| Compound | System | Theory | Remark | Adsorption energy (negative if bound) [eV] |
|---|---|---|---|---|
| clean beta-phase Si₃N₄(0001) substrate after C₂H₄ adsorption | coverage 0.67 per nm², intact | RPBE-D3//r2SCAN+rVV10 | not checked against measurements; the surface is metastable, as it has a lower form | -2.36 |